Calculated properties

Q: What does r²SCAN give for rhombohedral Al6GaP4As3 [R3m, rhombohedral] (+2% isotropic strain within the (11-20) plane)?
A: The volume is 22 Å³ per atom.

Q: What does GGA-PBEsol give for orthorhombic ordered Mn2In0.5Al0.5 [Cmmm, orthorhombic] (remark: without LO-TO splitting)?
A: The highest zone-center phonon is 351 cm⁻¹.

Q: What does PBEsol+DMFT give for tetragonal Ga2NiFe5 [I4/mmm, tetragonal] (-3% (100) biaxial strain, out-of-plane dimension fixed)?
A: The largest lasting moment of a d shell in the paramagnet is 1.688 μB and the largest instantaneous moment of a d shell is 2.267 μB.

Task: estimate the B3LYP result for hexagonal magnesium cyanamide [P63/mmc, hexagonal] (-3.6% [1-100] uniaxial strain).
Answer: calculated smallest direct gap 5.629 eV

Q: What does PET-OMat-S (machine-learned potential) give for hexagonal VMoC2 [P63/mmc, hexagonal]?
A: The lowest optical phonon at the zone centre (negative if imaginary) is 136.2 cm⁻¹.

Q: What does SevenNet-l3i5 (machine-learned potential) give for Ca2SnGeTe4 [P2/m]?
A: The formation energy is -0.8 eV per atom.

Task: estimate the r²SCAN result for tetragonal Al5Ni2IrRu2 [P4mm, tetragonal] (+1.5% [100] uniaxial strain).
Answer: phonon-limited resistivity at 300 K 12 μΩ cm

Task: estimate the r²SCAN result for rhombohedral CdAuNiSr [R3m, rhombohedral] (+4.5% isotropic strain within the (11-20) plane).
Answer: volume 25 Å³ per atom

Q: What does r²SCAN give for tetragonal CdZnAg2Au4 [I4/mmm, tetragonal] (remark: doubtful: the cell and its end members may not have kept one structure)?
A: The energy of mixing from Au2AgZn and Au2AgCd in the P4/mmm structure is 20.69 meV/atom.

Task: estimate the BEEF-vdW result for cubic In2AuIr [Fm-3m, cubic].
Answer: density of states within about 0.2 eV of the Fermi level 0.468 states/eV per atom, mean Fermi velocity 7.609 10⁵ m/s, elastic constant C11 108.7 GPa, elastic constant C12 113.9 GPa and elastic constant C44 30.39 GPa

Task: estimate the HSE result for tetragonal SnAg2CaSe4 [I-4, tetragonal].
Answer: calculated smallest direct gap 1.595 eV

Q: What does r²SCAN give for tetragonal GaZn2CuTe4 [I-42m, tetragonal]?
A: The volume is 28 Å³ per atom.

Q: What does r²SCAN give for monoclinic Sn2HgMgAs2P2 [C2, monoclinic]?
A: The hole mass (harmonic mean over directions) is 0.133 m_e, the highest zone-centre vibration of the computed cell is 344.9 cm⁻¹ and the energy of mixing from MgHgSn2As4 and MgHgSn2P4 in the I-4 structure is 3.307 meV/atom.

Q: What does rev-vdW-DF2 give for tetragonal Ni2CuSc3 [P4/mmm, tetragonal]?
A: The density of states within about 0.2 eV of the Fermi level is 0.701 states/eV per atom.

Q: What does PET-OMat-S (machine-learned potential) give for orthorhombic GaLa3Mg2 [Cmmm, orthorhombic]?
A: The formation energy is -0.3 eV per atom.

Q: What does r²SCAN give for HfZrN2O [I4mm] (+0.5% uniaxial strain along [110])?
A: The mean transverse strain is -0.103 %.